First-principles data

According to PBE, Sc$_{3}$InGa$_{2}$N$_{6}$ (space group No. 12) (remark: doubtful: it includes the strain energy of another functional's geometry) has an energy of mixing from ScInN2 and ScGaN2 in the R-3m structure of 18.22 meV/atom.